Simulation summary

Within DD-PBE0 on HSE06 geometries, Sr replacing Al (SrAl) in w-aluminum nitride (charge +1, spin 1, about Cs symmetry, nucleus: Al with 4 N at 1.87 to 1.90 Å, 4.51 Å from the atom with the most spin, mean of 2 alike) (remark: the isotropic part lacks core polarization) is found to have an a_iso(²⁷Al) of 1.93 MHz and a b(²⁷Al) = (A∥ − A_iso)/2 of 0.81 MHz.
the Mn-for-Mo substitution at the coincidence interface of Ti(0001) on tetragonal MoSi2(110) (minimum-energy site, one solute / 0.71 nm², 4:9 surface supercell match, θ = 0.1°, Ti strains 2.8% and 2.5%) was studied in DFT (r2SCAN) (remark: an idealized interface, with no sites tried inside the Ti), where its solute-to-nearest-Si distance for the Mn solute equals 2.46 Å, its solute-to-nearest-Ti distance for the Mn solute equals 2.97 Å, its solute-to-nearest-Mo distance for the Mn solute equals 3.05 Å, its Hirshfeld magnetic moment of the Mn solute equals 0.00 Bohr magnetons and its Voronoi atomic volume of segregated Mn equals 13.3 Å³.
Within DFT (r2SCAN), interstitial Zn in α-Ga2O3 in R-3c (charge +2) is found to have a minimum principal value of the onsite force-constant tensor Φii of the zinc atom of 11.3 eV/Å², a middle eigenvalue of the on-site force-constant matrix of Zn of 11.3 eV/Å² and a maximum principal value of the onsite force-constant tensor Φii of the zinc atom of 22.5 eV/Å².
An O atom (bonded to 2 In and 1 Ga at 1.80 to 2.11 Å) in amorphous indium gallium zinc oxide with an atomic ratio of In:Ga:Zn = 4:1:1 (melt-quench model no. 5, without defects) was studied in r²SCAN with semicore states (remark: such values missed their lab check; a learned potential made the glass), where its ¹⁷O quadrupole coupling constant (C_Q) equals 5.45 MHz.